Calculated properties

- BaLaSn₂O₆ (Fm-3m, cubic): PBEsol formation energy -2.2 eV per atom
- MoInOCl₄ (C2, monoclinic): optPBE-vdW formation energy -1.4 eV per atom